{"formula": "free-standing (001) slab of tetragonal (P42/nmc) ZrO2 with 6 cation layers", "case": "hkl relative to a 3.6 Å × 3.6 Å × 5.2 Å cell, unpassivated", "xc": "one-shot HSE06 on r2SCAN+rVV10 orbitals and geometries", "remark": "not checked against measurements", "surface energy γ (mean of both faces) [J m-2]": 1.27, "energy with respect to the bulk monoclinic (P21/c) phase [meV per cation]": 437.9, "energy of the parent bulk crystal relative to the bulk monoclinic (P21/c) phase [meV per cation]": 96.6}
{"formula": "free-standing (100) slab of tetragonal (P42/nmc) HfO2 with 16 cation layers", "case": "hkl relative to a 3.6 Å × 3.6 Å × 5.2 Å cell, unpassivated", "xc": "r2SCAN on r2SCAN+rVV10 geometries", "remark": "not checked against measurements", "surface energy γ (mean of both faces) [J m-2]": 1.44, "energy with respect to the bulk monoclinic (P21/c) phase [meV per cation]": 353.4, "energy of the parent bulk crystal relative to the bulk monoclinic (P21/c) phase [meV per cation]": 147.5, "absolute vacuum-level difference between the two surfaces [eV]": 0.00}